Simulation summary

With r2SCAN meta-GGA, we obtain for a V_O–N complex near the interface of Al2O3 with Ga-terminated GaAs(001) (0.1 Å into the amorphous Al2O3 from interface 1, the upper cation-terminated (001) face of GaAs against Al2O3) (remark: one site in one model; includes a wider rearrangement of the stack; a lower structure may be missing; not checked against measurements) a ΔE_rxn for passivation at EF = (EC + EV)/2 of GaAs (molecular N2 reservoir, negative = exothermic) of 0.29 eV and a passivation energy E_pass (NH3 in, 3/2 H2 out, negative = exothermic) at midgap Fermi level of GaAs of 1.28 eV.
Calculations on an O vacancy with added N near the interface of amorphous Al2O3 on β-Ga2O3(-201) (0.7 Å deep in a-Al2O3, measured from interface 2) with r2SCAN meta-GGA (remark: one site in one model; a lower structure may be missing; not checked against measurements) yield a passivation reaction energy (negative if exothermic) exchanging atoms with N2 molecules (Fermi level at mid-gap of β-Ga2O3) of 2.15 eV and a passivation reaction energy (negative if exothermic) from NH3, releasing 3/2 H2 (Fermi level at mid-gap of β-Ga2O3) of 3.14 eV.
With r2SCAN meta-GGA, we obtain for defect complex of an oxygen vacancy and an added nitrogen atom near the a-Al2O3/a-In3GaZn2O8 heterointerface (2.6 Å deep in a-In3GaZn2O8, measured from interface 1) (remark: one site in one model; the defect moves or rebonds away from this site; a lower structure may be missing; includes a wider rearrangement of the stack; an unsure charge correction; not checked against measurements) a reaction energy of passivation with N2 as the atomic reservoir, EF at midgap of amorphous In3GaZn2O8 (negative if exothermic) of 1.10 eV and an energy of reaction for passivation from NH3 with 3/2 H2 given off, Fermi energy at midgap of amorphous In3GaZn2O8 (negative = exothermic) of 2.09 eV.